alpha-quartz silica (P3_221), fluorine at the oxygen position complexed with a silicon vacancy, charge -1 / r²SCAN (remark: such values missed their lab check) / O 1s binding energy shift relative to defect-free bulk in the initial-state approximation (single atom 1.9 Å from the defect centre): -2.42 eV / O 1s binding energy shift relative to defect-free bulk in the initial-state approximation (single atom 2.3 Å from the defect centre): 0.89 eV / O 1s binding energy shift relative to defect-free bulk in the initial-state approximation (single atom 2.6 Å from the defect centre): 0.90 eV / oxygen 1s initial-state core-level shift (CLS) in binding energy with respect to the pristine crystal, for the one atom with the lower value among 2 inequivalent types 2.9 Å from the center of the defect: -0.74 eV / O 1s BE shift vs. defect-free bulk in the initial-state approximation (single atom 2.9 Å from the defect centre, higher-valued of 2 environments at this distance): -0.60 eV / O 1s binding energy shift relative to defect-free bulk in the initial-state approximation (single atom 3.3 Å from the defect centre): -0.62 eV